First-principles data

- Mo(100) substrate with a pseudomorphic Rh coating: DFT-PBEsol (remark: the same calculation in r2SCAN+rVV10 missed its lab check on wetting; a stack has a lower form in a 2×2 cell) ΔEf (ML 2) per atom vs. unstrained bulk metal 0.42 eV, ΔEf (ML 3) per atom vs. unstrained bulk metal 0.35 eV
- Pd(110) substrate with a pseudomorphic Ti coating: RPBE (remark: the same calculation in r2SCAN+rVV10 missed its lab check on wetting; the program warned about an electronic state; the slab's magnetism may be an artefact; a stack has a lower form in a 2×2 cell) ΔEf (ML 2) per atom vs. unstrained bulk metal 0.40 eV, ΔEf (ML 3) per atom vs. unstrained bulk metal -0.21 eV
- Ag(110) substrate with a pseudomorphic Co coating: RPBE (remark: the same calculation in r2SCAN+rVV10 missed its lab check on wetting; two layers have merged into one denser, buckled layer) ΔEf (ML 2) per atom vs. unstrained bulk metal 0.60 eV, ΔEf (ML 3) per atom vs. unstrained bulk metal -0.07 eV
- Au(110) substrate with a pseudomorphic Ir coating: RPBE (remark: the same calculation in r2SCAN+rVV10 missed its lab check on wetting; two layers have merged into one denser, buckled layer; includes a change of the substrate itself; a form with a torn or sheared substrate is lower) ΔEf (ML 2) per atom vs. unstrained bulk metal 0.12 eV
- pseudomorphic W on bare cubic TaN(100): DFT-PBEsol (remark: the same calculation in r2SCAN+rVV10 missed its lab check on wetting; depends on the slab's thickness, as the crystal is unstable; includes a change of the substrate itself; a soft, vacancy-free slab, unlike the real crystal; the slab's layers can slide, which moves energies by 0.2 eV) ΔEf (ML 2) per atom vs. unstrained bulk metal -0.35 eV
- Au(110) substrate with a pseudomorphic Pt coating: RPBE (remark: the same calculation in r2SCAN+rVV10 missed its lab check on wetting; two layers have merged into one denser, buckled layer; includes a change of the substrate itself) ΔEf (ML 2) per atom vs. unstrained bulk metal -0.01 eV
- Fe(100) substrate with a pseudomorphic Mo coating: rev-vdW-DF2 (remark: the same calculation in r2SCAN+rVV10 missed its lab check on wetting; a layer relaxed to another structure in this method) ΔEf (ML 2) per atom vs. unstrained bulk metal 0.37 eV, ΔEf (ML 3) per atom vs. unstrained bulk metal 0.40 eV
- pseudomorphic Fe on Pd(110): RPBE (remark: the same calculation in r2SCAN+rVV10 missed its lab check on wetting; the slab's magnetism may be an artefact) ΔEf (ML 2) per atom vs. unstrained bulk metal 0.59 eV, ΔEf (ML 3) per atom vs. unstrained bulk metal -0.09 eV, energy cost per atom of placing the first monolayer in the second layer, with the substrate's top layer above it -0.30 eV
- pseudomorphic V on Al(100): DFT-PBEsol (remark: the same calculation in r2SCAN+rVV10 missed its lab check on wetting; a layer relaxed to another structure in this method) ΔEf (ML 2) per atom vs. unstrained bulk metal -0.14 eV, ΔEf (ML 3) per atom vs. unstrained bulk metal -0.03 eV